DFT results

| Formula | Space group | Case | Theory | Result |
|---|---|---|---|---|
| RhAl₃ | P6₃/mmc | Ga-for-Al substitution (3-fold site), 1 out of 24 | DFT-r2SCAN | lattice parameter along the a axis 4.256 Å; c-axis length 7.745 Å; mean dopant-site bond length (CN = 3) 2.477 Å; ΔV_atom/V_atom 0.045 % |
| Ti₂CoAl | R3m | - | DFT-PBEsol | lattice parameter along the a axis 2.846 Å; c-axis length 24.93 Å; volumetric mass density 5.175 g/cm^3; average nearest-neighbor distance ⟨dNN⟩ 2.545 Å; minimum distance between any two atoms 2.448 Å |
| Ni₃CuS₈ | R-3 | - | DFT-r2SCAN | lattice parameter along the a axis 8.015 Å; c-axis length 9.697 Å |
| Nb4ZnAlC2 | P-6m2 | Zr substituting for Nb (site 1 of 2), 1 in 16 | DFT-r2SCAN | lattice parameter along the a axis 3.138 Å; c-axis length 13.81 Å; mean dopant-site bond length (CN = 3) 2.270 Å; ΔV_atom/V_atom 0.914 % |